First-principles data

[HISS] Ni4BiSn2Sb in I4/mmm: calculated Eg = 0.00 eV
[B3LYP] Sb4S3Te3 in Cm: calculated Eg = 1.18 eV
[HSE06+D3(BJ)] C14H22Cl2Cu2N4O2 in P-1: calculated Eg = 1.46 eV
[HSE06] AgMnTe2 in R3m (remark: not the ground state): calculated Eg = 0.00 eV
[HSEsol+SOC] Cr4Sn in I4/m: calculated Eg = 0.00 eV
[HISS] V6MnCo in Cmmm: calculated Eg = 0.00 eV
[r²SCAN+SOC] HfTi5C4 in P3m1, at 16 GPa: calculated Eg = 0.00 eV
[TASK] SrPbSCl2 in P2/m: calculated Eg = 3.49 eV
[HSE06] K2TeBrCl5 in I4mm: calculated Eg = 3.13 eV
[HISS] C10H24N2NiO6 in C2: calculated Eg = 6.37 eV
[GW (G0W0@r²SCAN)] CuAgSbO3 in Pc, using the CuAgBiO3 cell parameters: calculated Eg = 1.78 eV
[rVV10] Ta3V2CN4 in P3m1: calculated Eg = 0.00 eV
[rev-vdW-DF2] PtAg5 in P-62m: calculated Eg = 0.00 eV
[HSE06] SrN6 in P2_1/m, uniaxially strained by +1.5% along [100], zero transverse strain: calculated Eg = 5.19 eV
[rev-vdW-DF2] Hf6Sn2As in P-62m: calculated Eg = 0.00 eV
[PBEsol] Pt2Cu3Al5 in P4/mmm: calculated Eg = 0.00 eV